formula & space group & case & method & result \\
\hline
triclinic ordered In$_2$STe$_{0.5}$Se$_{1.5}$ & P1 & - & PBEsol & volume per atom 28.9 Å3/atom \\
ThCr2Si2-type SmIr$_2$Si$_2$ & - & - & PBEsol & net magnetic moment μ 1.13 Bohr magnetons per atom \\
monoclinic Li$_2$CaI$_4$ & C2/m & - & HSE06 & min. optical phonon freq. at Γ (imag. as negative) 29.42 1/cm \\
monoclinic LiHSe & Cc & under uniaxial strain of -1.6% in the [001] direction & PET-OMat-S (machine-learned potential) & E$_{strain}$ 0.339 meV/atom; longitudinal stress in uniaxial tension (+) or compression (−) -0.385 GPa \\
tetragonal TiTa$_2$Ru & I4/mmm & - & PBEsol & ρ(300 K) 15.0 μΩ·cm \\
rhombohedral Bi$_3$SbSe$_2$Te$_4$ & R3m & under uniaxial strain of +1.5% in the [1$\bar{1}$00] direction & vdW-DF3-opt1 & theoretical direct gap E$_g$,dir 0.428 eV \\
Ti3Te2 & I4/mmm & - & r2SCAN+D3(BJ) & heat of formation -0.64 eV atom⁻¹ \\
orthorhombic ordered Ga$_{0.6}$Al$_{0.4}$As$_{0.2}$Sb$_{0.8}$ & Imm2 & under uniaxial strain of +0.75% in the [010] direction & PBEsol & min. optical phonon freq. at Γ (imag. as negative) 44.67 1/cm \\